Calculated properties

* YGaO<sub>3</sub> (R3c): hybrid DFT (HSE06) (remark: doubtful: it includes the strain energy of another functional's geometry) energy of mixing from Ga2O3 and Y2O3 in the R-3c structure 10.20 meV/atom
* Y<sub>3</sub>GaO<sub>6</sub> (R3): BLYP (remark: doubtful: it includes the strain energy of another functional's geometry) energy of mixing from Ga2O3 and Y2O3 in the R-3c structure 56.96 meV/atom